Calculated properties

## bare Ru(0001), (cyclopentadienyl)tris(dimethylamido)hafnium adsorbed on a full inhibitor layer of thiophene (bound by thiophene → C4H4S*; 2.5 per nm²), 1.57 nm² cell
r²SCAN+rVV10 results
d_min(H_molecule–S_inhibitor): 2.81 Å
Δz of the precursor's Hf from the undisturbed layer's top heavy atom, positive above it: 3.2 Å
Bader net charge of the adsorbate: -0.03 e